First-principles data

| compound | symmetry | case | theory | mean atomic volume [Å3/atom] |
|---|---|---|---|---|
| ethenetetracarbonitrile | P21/c, No. 14 | P = 2 GPa | HSE06+D3 | 14 |
| Pd6CuIn2 | C2/m, No. 12 | - | r²SCAN | 16 |
| magnesium carbodiimide | R-3m, No. 166 | [0001] axis strained uniaxially by -2% | HSE | 11 |
| VCoCd2 | P4/mmm | - | GGA-PBEsol | 16 |
| La5SbBi4 | I4/m | - | vdW-DF3-opt1 | 35 |
| Pd7Al3 | C2/m | - | EAM (force field) | 15 |
| Sc3TaSn2 | P-3m1, No. 164 | - | GGA-PBEsol | 21 |
| Sr6In2O | Fm-3m | +1% uniaxial strain along [111] | HSE12s | 34 |